Compound	Space group	Theory	Result	measured
Y$_{10}$Mg$_{11}$In$_{12}$O$_{44}$	P-1, no. 2	r²SCAN	crystallographic density D$_{x}$ 5.19 g cm⁻³; signed distance to the hull of all other phases (positive above) 51 meV/atom; cohesive energy 5.55 eV per atom	-
Ni$_{4}$CdB$_{4}$	Immm, no. 71	r²SCAN	crystallographic density D$_{x}$ 7.77 g cm⁻³; cohesive energy 5.13 eV per atom; Fermi-level density of states 0.271 per eV per atom	-
Hf3Mo2C4	C2/m	GGA-PBEsol	crystallographic density D$_{x}$ 11.46 g cm⁻³; Fermi-level density of states 0.40 per eV per atom	-
zircon-type scandium(III) phosphate	-	r²SCAN	crystallographic density D$_{x}$ 3.69 g cm⁻³; signed distance to the hull of all other phases (positive above) -152 meV/atom; cohesive energy 6.29 eV per atom	density = 3.7 g/cm³ (tetragonal)
CsRu2As2	I4/mmm	r2SCAN+rVV10	crystallographic density D$_{x}$ 6.78 g cm⁻³; signed distance to the hull of all other phases (positive above) -67 meV/atom; cohesive energy 4.54 eV per atom; Fermi-level density of states 0.53 per eV per atom	-
Cs$_{2}$Zn$_{3}$S$_{4}$	C222, no. 21	r2SCAN+rVV10	crystallographic density D$_{x}$ 4.37 g cm⁻³; signed distance to the hull of all other phases (positive above) 37 meV/atom; cohesive energy 3.24 eV per atom	Cs2Zn3S4 (Cs2Mn3S4 type, Ibam): density = 4.22 g/cm³ (directly measured density)
TlBi(PO$_{4}$)$_{2}$	I-4, no. 82	r2SCAN+rVV10	crystallographic density D$_{x}$ 7.44 g cm⁻³; signed distance to the hull of all other phases (positive above) 36 meV/atom; cohesive energy 4.84 eV per atom	-
Ag$_{3}$VS$_{4}$	Pmn2$_{1}$, no. 31	r²SCAN	crystallographic density D$_{x}$ 4.73 g cm⁻³; signed distance to the hull of all other phases (positive above) -23 meV/atom; cohesive energy 3.63 eV per atom	-